{"formula": "N + Cs system (two neutral atoms in free space)", "case": "most stable electronic state found, E = 0 for the dissociated atoms", "xc": "scalar-relativistic r2SCAN", "remark": "not checked against measurements", "pair interaction energy at an interatomic distance of 0.5 Å [eV]": 787.0, "pair interaction energy at an interatomic distance of 0.6 Å [eV]": 451.4, "pair interaction energy at an interatomic distance of 0.7 Å [eV]": 275.6, "pair interaction energy at an interatomic distance of 0.8 Å [eV]": 174.8, "pair interaction energy at an interatomic distance of 0.9 Å [eV]": 111.1, "pair interaction energy at an interatomic distance of 1 Å [eV]": 69.00}
{"formula": "MoCl5(a) + Si(a) → MoCl4(a) + SiCl(a) on Mo3Si(110) (Si-terminated)", "xc": "r2SCAN+rVV10//rev-vdW-DF2", "remark": "the same calculation in rev-vdW-DF2 missed its lab check; a lower path, on which other bonds change too, may exist", "activation barrier with respect to the separately adsorbed reactants [eV]": 0.79}
{"formula": "amorphous SiO2 with a surface OH density of 4.1 nm⁻²", "case": "etch step (*O)2SiCl2 + HF(g) → (*O)SiCl2F + *OH (HF breaking the Si-O back bond; once the site has reacted with 1 HCl), fourfold-coordinated Si, initially 1.60/1.61 Å from its O neighbors and 2.02/2.04 Å from its Cl neighbors, 1.61 Å bond dissociates, 1.45 nm² simulation cell", "xc": "HSE06-D3(BJ)//r2SCAN+rVV10 with a CCSD(T) cluster correction", "remark": "r2SCAN+rVV10 missed its lab check on barriers; one patch of a glass that a learned potential made; one site of one small amorphous model; the surface is metastable, as it has a lower form", "activation energy E_a with respect to the adsorbed reactant state [eV]": 1.66, "transition state energy E_TS referenced to the free reactants [eV]": 1.04, "back-reaction barrier [eV]": 1.64}
{"formula": "gas-phase ion-pair formation e⁻ + InMe(OSiH3) → InMe⁺ + SiH3O⁻ + e⁻", "xc": "B2GP-PLYP-D3(BJ)//ωB97X-D3(BJ)", "remark": "not checked against measurements", "thermodynamic threshold energy at 0 K [eV]": 6.93}
{"formula": "vacuum-separated Hf0.5Zr0.5O2 (001) slab containing 4 cation planes and constructed from the non-centrosymmetric orthorhombic structure (space group Pca2_1)", "case": "polar c axis, alternating Hf and Zr planes, relaxed in-plane lattice parameters, as-cut areas used, clean surfaces labeled by the as-cut polarization", "xc": "r2SCAN+rVV10", "remark": "not checked against measurements; the film left that phase as it relaxed, and what it became depends on the search", "mean cation q_Bader (cation layer 1 from the +P face) [e]": 2.61, "mean cation q_Bader (cation layer 2 from the +P face) [e]": 2.64, "mean cation q_Bader (cation layer 3 from the +P face) [e]": 2.64, "mean cation q_Bader (cation layer 4 from the +P face) [e]": 2.61}
{"formula": "pristine iridium (111) substrate", "case": "surface Ir atom (bonded to 9 Ir, and to N of the adsorbate; 0.1 Å above the adsorbate-free surface's top heavy atom) beside intact adsorbed NMe3, at a coverage of 0.98/nm²", "xc": "r2SCAN on r2SCAN+rVV10 geometries", "Bader effective charge of iridium in the ground state [e]": 0.10, "Ir Bader charge (core-hole state, incl. hole charge) [e]": -0.06}
{"formula": "Mg-doped polar orthorhombic HfO2 (Pca2₁) with Mg on 3.12% of cation sites and charge-compensating vacancies on 1.56% of O sites", "case": "epitaxially strained to the (111) plane of the polar phase at +3% biaxial strain, in its own lowest-energy orientation, single Hf31MgO63 SQS", "xc": "r2SCAN+rVV10", "effective CN of Mg": 5.3, "mean interatomic distance from Mg to its bonded neighbors [Å]": 2.122, "effective CN of Hf": 6.5, "mean interatomic distance from Hf to its bonded neighbors [Å]": 2.137, "effective CN of O": 3.3, "mean interatomic distance from O to its bonded neighbors [Å]": 2.138}
{"formula": "regular Al-Sn bond near the interface of amorphous Al2O3 on SnO(001)", "case": "0.7 Å into the SnO from interface 1, total charge 0, reaction: Al-Sn + H2 → Al-H + H-Sn", "xc": "r2SCAN+rVV10", "remark": "one path at one site in one model; the reactants have a lower arrangement; not checked against measurements", "ΔE_IS vs. neutral site + H2(g) [eV]": -0.05}
{"formula": "baddeleyite-type HfO2", "case": "Hf vacancy (V(Hf)), total magnetic moment 1 μB for q = -3 and 0 μB for q = -4", "xc": "HISS", "remark": "one charge is never the lowest (negative U); this method missed its lab check", "(-3/-4) defect level above the top of the valence band [eV]": 2.52, "(-3/-4) defect level below the bottom of the conduction band [eV]": 4.05}
{"formula": "gas-phase reaction Ni(tmeda)Cl2 → Ni(tmeda)Cl + Cl", "case": "tmeda: tetramethylethylenediamine", "xc": "a collision-limit estimate on ωB97M-V//PBE0-D3(BJ) with Lindemann falloff", "remark": "not checked against measurements", "log k upper limit (base 10, k in s⁻¹) at 300 °C and 100 Pa N2": -15.6}
{"formula": "CH3C(C)CH3 on Ni(111)", "xc": "rev-vdW-DF2", "remark": "this method missed its lab check", "energy of formation from CH4(g) and H2(g) [eV]": 2.83}
{"formula": "Zn guest atoms at the symmetric (11-23)[1-100] tilt boundary of hcp Ru", "case": "segregant areal density 1.21 nm^-2", "xc": "DFT (PBEsol)", "remark": "the same calculation in r2SCAN missed its lab check", "solute segregation energy from its most stable site in bulk Ru to the most favourable segregation site (negative for exothermic segregation) [eV]": -0.92}
{"formula": "short-circuited W(110)/Pca2_1-Hf0.5Zr0.5O2(001)/W(110) heterostructure", "case": "8 cation planes thick, ordered alloy, bcc W strained to fit the film, abrupt single-domain model, polarization counted from cubic fluorite, with Ta in place of all the outermost cations and 1/2 O added for each outermost cation at its top interface, at the bottom electrode", "xc": "TASK on r2SCAN+rVV10 geometries", "remark": "the same calculation in r2SCAN+rVV10 missed its lab check; includes any change in the interface's bonding", "electron barrier change ΔΦ_n upon polarization switching (away from the electrode minus toward it) [eV]": -0.49}
{"formula": "amorphous Al2O3 sandwiched between W(110) electrodes with 6.2 additional O atoms/nm²", "case": "Al atom (bonded to 5 O at 1.80 to 1.93 Å; 3.0 Å into the amorphous Al2O3 from the electrode's outer plane) in a stack", "xc": "PBEsol ΔSCF on r2SCAN geometries", "remark": "atoms' shifts narrowly missed their lab check; one small model of the interface; the stack has a lower, rebuilt form; the oxide's binding energies are probably too high", "Al 2p binding energy relative to the Fermi level, calibrated to one measured line [eV]": 74.90}
{"formula": "non-crystalline In–Ga–Zn oxide with [In]:[Ga]:[Zn] = 1:3:2", "case": "Ga atom (bonded to 5 O; 3.77 Å from the defect) at an O vacancy holding one H (charge +1; as H on metal; the missing O was bonded to 1 In, 1 Ga and 2 Zn; nearest metals Ga at 1.7 Å, Zn at 2.1 Å, Zn at 2.3 Å, In at 2.8 Å and Ga at 3.5 Å)", "xc": "LAK on r2SCAN geometries", "remark": "such values missed their lab check; a learned potential made the glass", "⁷¹Ga quadrupolar coupling constant C_Q [MHz]": -9.2}
{"formula": "missing Ti atom in amorphous TiB2", "case": "sample mean, one value per site", "xc": "DFT (r2SCAN)", "remark": "not checked against measurements; a learned potential made the glass; sites were chosen for an easy hop of the host's atom", "E_f (vs. bulk Ti) [eV]": 3.34}
{"formula": "CoSi", "sg": "P213", "case": "Ag-for-Si substitution (Ag(Si))", "xc": "DFT (PBEsol)", "remark": "not checked against measurements; it's magnetic in only some functionals", "relative formation energy of Ag (most stable site = 0) under extreme Co-rich conditions, at which a native defect forms at no energy cost [eV]": 0.00, "relative formation energy of Ag (most stable site = 0) under extreme Si-rich conditions, at which a native defect forms at no energy cost [eV]": 2.12, "relative formation energy of Ag (most stable site = 0) at chemical potentials midway between the two limits [eV]": 0.08}
{"formula": "dissociation step *Ti(NH3)I2 → *TiI2 + *NH3 on the (100) facet of TiN terminated by both N and Ti", "xc": "rev-vdW-DF2", "d_TS(Ti-N), breaking bond [Å]": 2.64, "magnitude of the imaginary frequency at the transition state in the rigid-slab approximation [cm^-1]": 47, "net Bader charge of the adsorbate at the transition state [e]": -0.02, "ZPE correction to E_a,fwd [eV]": -0.02}
{"formula": "clean (111) surface of copper", "case": "dichlorobis(cyclopentadienyl)hafnium adsorbed on a full inhibitor layer of butanethiol (bound by BuSH → C4H9S* + ½ H2; 6.1 per nm²), less one molecule per cell,, cell footprint 1.48 nm²", "xc": "transition-state theory on optB88-vdW//r2SCAN+rVV10", "remark": "not checked against measurements; with estimated vibrations", "activation energy of non-dissociative desorption at 250 °C (Arrhenius) [eV]": 0.72, "log10(k_des/s⁻¹) for molecular desorption at 150 °C": 9.0, "log10(k_des/s⁻¹) for molecular desorption at 250 °C": 10.7, "log10(k_des/s⁻¹) for molecular desorption at 350 °C": 11.8}
{"formula": "amorphous In-Ga-Zn oxide (In:Ga:Zn = 5:1:6)", "case": "O atom (bonded to 3 In and 1 Zn at 1.99 to 2.28 Å), defect-free, quenched sample 1", "xc": "DFT (r2SCAN)", "remark": "such values missed their lab check; a learned potential made the glass", "¹⁷O QCC (C_Q) [MHz]": 2.54, "η (EFG)": 0.31}
{"formula": "gaseous W(C6H6)(CO)2", "case": "name: (benzene)dicarbonyltungsten", "xc": "ωB97M-V//ωB97X-D3(BJ)", "remark": "not checked against measurements", "vertical ionization energy [eV]": 6.82, "adiabatic IE [eV]": 6.61, "EA (vertical) [eV]": 1.05, "electron affinity (adiabatic) [eV]": 1.35}
{"formula": "HCO adsorbed on Si-terminated hexagonal MoSi2(10-11)", "xc": "rev-vdW-DF2", "d_min(C–Si), adsorbate C to surface Si [Å]": 1.89, "d_min(C–Mo), adsorbate C to surface Mo [Å]": 2.34, "d_min(O–Si), adsorbate O to surface Si [Å]": 1.78, "d_min(O–Mo), adsorbate O to surface Mo [Å]": 2.32, "C–H bond distance in the adsorbate [Å]": 1.10, "C–O bond distance in the adsorbate [Å]": 1.48}
{"formula": "one Au adatom on defective free-standing monolayer 1T-PtSe2 (one Pt vacancy)", "xc": "rev-vdW-DF2 on r2SCAN+rVV10 geometries", "remark": "the same calculation in r2SCAN+rVV10 missed its lab check; a much deeper state that heals the lattice may be missing; a lower state that displaces an atom of the sheet isn't counted", "binding strength at the deepest site, measured from the isolated atom (positive if bound) [eV]": 2.82, "most favourable site energy, adatom on the perfect sheet taken as zero [eV]": -1.43}
{"formula": "α-Ga2O3", "sg": "R-3c", "case": "interstitial Fe atom (Fe(i))", "xc": "r2SCAN with HSE06 band edges", "remark": "a lower state may be missing; an unsure finite-size correction", "E_ZPL (electron capture, initial charge +4) [eV]": 3.43, "Franck-Condon shift d_FC for capture of an electron by a center of charge +4 [eV]": 0.79, "average phonon energy for electron capture in charge state +4 [meV]": 70, "lower bound on the Huang–Rhys factor S for electron capture in charge state +4": 11.3, "classical barrier for nonradiative electron capture in the +4 charge state [eV]": 2.20, "FWHM at 300 K of the luminescence from electron capture by a centre of charge +4 [eV]": 0.59}